1. Mg8C8GeN15 [P1], middle pair: HISS (remark: doubtful: it includes the strain energy of another functional's geometry) pair binding energy (negative = bound) -3.224 eV
2. Be6Cd2Zn4Te11Br [P3m1], far pair: GGA-PBEsol pair binding energy (negative = bound) -1.104 eV
3. Cu7IrAl8O16 [C2/m], middle pair: r²SCAN (remark: doubtful: the reference from which the result counts may be unsound) pair binding energy (negative = bound) -0.308 eV
4. Ir4Rh2Co2Al7Ga [R-3m], far pair: GGA-PBEsol (remark: doubtful: the cell, or its vacuum, may be too small for this result) pair binding energy (negative = bound) 0.007 eV
5. Y3Sc2AlPN5 [P1], middle pair: MS0 (remark: doubtful: it includes the strain energy of another functional's geometry) pair binding energy (negative = bound) 0.451 eV
6. Pd3Nb6S16Br2 [Cm], close pair: r²SCAN (remark: doubtful: it includes the strain energy of another functional's geometry) pair binding energy (negative = bound) -0.215 eV
7. In2Ga13Al9N15P9 [Cm], middle pair: GGA-PBEsol (remark: doubtful: the cells may differ in a second way, such as a distortion that only some of them made, so their differences needn't come from the stated change) pair binding energy (negative = bound) -1.373 eV
8. Zn25Fe2Se27 [Imm2], close pair: GGA-PBEsol (remark: doubtful: the cells may differ in a second way, such as a distortion that only some of them made, so their differences needn't come from the stated change) pair binding energy (negative = bound) -0.012 eV
9. Ta4Co7IrAl4 [Fd-3m], far pair: r²SCAN (remark: doubtful) pair binding energy (negative = bound) -0.016 eV
10. Ta2Mo2SSe6I [Pm], close pair: DFT-LDA (remark: doubtful: it includes the strain energy of another functional's geometry) pair binding energy (negative = bound) 0.198 eV
11. Mg25Sn2Te27 [Cm], close pair: r²SCAN pair binding energy (negative = bound) -0.038 eV
12. Zn2Au10Ga9Sb9 [Cm], middle pair: r²SCAN (remark: doubtful: the reference from which the result counts may be unsound) pair binding energy (negative = bound) -0.039 eV
13. Mg4MnNi7 [Cmm2], close pair: HISS (remark: doubtful: it includes the strain energy of another functional's geometry) pair binding energy (negative = bound) 4.092 eV
14. Cd2Al7GeAs8S2 [Pm], close pair: DFT-LDA (remark: doubtful: it includes the strain energy of another functional's geometry) pair binding energy (negative = bound) -0.158 eV
15. Ga7NiSb8 [P-4m2], far pair: DFT-LDA (remark: doubtful: it includes the strain energy of another functional's geometry) pair binding energy (negative = bound) -0.154 eV
16. Ti4MoRh11 [Ama2], far pair: PET-MAD-S 1.6 (machine-learned potential) pair binding energy (negative = bound) 0.148 eV
17. Y6Pd3In22Sn2 [P2], far pair: HSE (remark: doubtful: it includes the strain energy of another functional's geometry) pair binding energy (negative = bound) 0.281 eV
18. Nb2Sb12Te21 [R-3], far pair: PET-OMat-S (machine-learned potential) (remark: doubtful: it includes the strain energy of another functional's geometry) pair binding energy (negative = bound) 0.154 eV
19. Cd9SnSe8 [Cm], close pair: SOGGA (remark: doubtful: it includes the strain energy of another functional's geometry) pair binding energy (negative = bound) -1.738 eV
20. Sc11Ti2Cu13O26 [P1], far pair: r²SCAN+D3(BJ)-ATM (remark: doubtful: it includes the strain energy of another functional's geometry) pair binding energy (negative = bound) -0.576 eV
21. Hg5BiTe6 [P1], close pair: HSE (remark: doubtful: it includes the strain energy of another functional's geometry) pair binding energy (negative = bound) -0.250 eV
22. Zr15C10N2O3 [Cm], close pair: HISS (remark: doubtful: it includes the strain energy of another functional's geometry) pair binding energy (negative = bound) 0.112 eV
23. Ba4Te2PS7 [Cm], middle pair: r²SCAN+rVV10 (remark: doubtful: the reference from which the result counts may be unsound) pair binding energy (negative = bound) -0.800 eV
24. AlIn8As9 [Cm], middle pair: r²SCAN+D4 pair binding energy (negative = bound) -0.053 eV